Computed values

Compound & Symmetry & Theory & Remark & Electron effective mass m* [mₑ] \\
\hline
Sb$_2$SSe$_2$ & C2/m, no. 12 & rVV10 & - & 0.15 \\
rubidium sodium cadmium telluride RbNaCdTe$_2$ & I-4m2, no. 119 & WC & - & 0.14 \\
beryllium cadmium selenide BeCdSe$_2$ & Pmc2$_1$, no. 26 & DFT (LDA) & - & 0.14 \\
Na2S5 & C2/m & DFT-PBEsol & doubtful: two programs disagree under PBEsol & 0.68 \\
TaV2MoO6 & R3 & hybrid DFT (HSE06) & doubtful & 1.20 \\
Sr$_2$SH$_2$ & I4/mmm, no. 139 & DFT-PBEsol & - & 0.46 \\
francium aluminum sulfide FrAlS$_2$ & C2/c, no. 15 & DFT (r2SCAN) & - & 0.30 \\
HgZn$_2$SSe$_2$ & Imm2, no. 44 & DFT (LDA) & doubtful: the gap is so narrow that the bands may be inverted & 0.04 \\